Computed values

compound & space group & system & method & result \\
\hline
CaYAuSeTe2 & No. 63 & substitutional Co impurity at the Au site (CoAu), 1 in 6 & GGA-PBEsol & theoretical highest occupied to lowest unoccupied eigenvalue gap 0.000 eV \\
ScSb3Se4Te2 & No. 6 & - & HSE06+D3 & theoretical minimum vertical band gap 1.105 eV \\